Simulation summary

| Crystal | Space group | System | Functional | Remark | Result |
|---|---|---|---|---|---|
| titanium trisulfide (TiS$_{3}$) | P2$_{1}$/m | Co substitutional on Ti (CoTi), 1 in 8 | vdW-DF-C09 | doubtful: it includes the strain energy of another functional's geometry | substitution energy E$_{sub}$ 4.80 eV |
| barium chromate (BaCrO$_{4}$) | I4$_{1}$/amd | (110)-oriented surface, 8.3 Å film | DFT (r2SCAN) | - | surface energy 0.39 J/m² |
| Nb$_{7}$BaO$_{9}$ | P4/mmm | Zn substitutional on Nb (ZnNb) (site 3 of 3), 1 in 14 | BEEF-vdW | - | DOS within ~0.4 eV of E$_{F}$ 0.311 states/eV per atom |
| Fe6Co | I4/mmm | - | DFT (PBEsol) | - | lowest optical-branch frequency at the BZ center (negative for an imaginary mode) 127.5 cm⁻¹ |
| Ta4W5 | I4/mmm | (101) surface, 12.1 Å film | hybrid DFT (HSE06) | - | WF 3.93 eV |
| Ca2NCl | P63/mmc | (11-20) surface, 9.0 Å film | HISS | doubtful: it includes the strain energy of another functional's geometry | surface energy 1.03 J/m² |
| SrAuZnSi2 | I-4m2 | (100) surface, 6.4 Å film | r2SCAN+SOC | - | WF 3.80 eV |
| Al$_{4}$RhYGe$_{2}$(11$\bar{2}$0) | R$\bar{3}$m | 8.2 Å film | hybrid DFT (HSE06) | doubtful: it includes the strain energy of another functional's geometry | surface energy 1.32 J/m² |
| In$_{2}$YKI$_{6}$ | R3 | neutral Y-on-In antisite defect (YIn) (site 1 of 2), 30-atom cell | DFT (r2SCAN) | - | M$_{tot}$ per cell 2 Bohr magnetons; largest local spin magnetic moment μ$_{spin}$ 0.416 Bohr magnetons |
| MgLaAgSi2 | I-4m2 | (100) surface, 8.5 Å film | DFT (PBEsol) | - | surface energy 1.34 J/m² |
| Cu$_{3}$SbS$_{4}$ | Pmn2$_{1}$ | Hf substitutional on Sb (HfSb), 1 in 4 | DFT (PBEsol) | - | DOS within ~0.4 eV of E$_{F}$ 0.354 states/eV per atom |
| Sc4RuCu2Ga | R-3m | neutral Ga vacancy, 32-atom cell | DFT (r2SCAN) | - | DOS within ~0.4 eV of E$_{F}$ 0.616 states/eV per atom |